First-principles data

Calculations on the reaction O-H* + VCl4 → O-VCl3* + HCl (first ligand exchange) on α-cristobalite SiO2(101) terminated by 4.9 non-geminal single silanol groups per nm² (1.63 nm² cell) with HSE06-D3(BJ)//r²SCAN+rVV10 with a ωB97M-V cluster correction (remark: not checked against measurements) yield an adsorption energy before reaction (negative if bound) of -0.75 eV, a reaction energy ΔE, separated reactants → separated products of -0.22 eV, a reaction energy from separated reactants to adsorbed products, before desorption of -0.48 eV and an energy of desorption of the gaseous product of 0.26 eV.
With r²SCAN+rVV10, we obtain for the etch step (*Si)2(*SiH)Si• + HBr(g) → (*Si)2(*SiH)SiBr + H(g) (the dangling bond taking Br from HBr) on H-terminated Si(100)-(2×1) (one H per dimer atom) (1.18 nm² cell) (remark: not checked against measurements) a reactant adsorption energy (negative if bound) of -0.30 eV, an overall reaction energy (isolated reactants to isolated products) of 0.24 eV, a reaction energy from separated reactants to adsorbed products of 0.20 eV and a desorption energy E_des of the volatile product of 0.03 eV.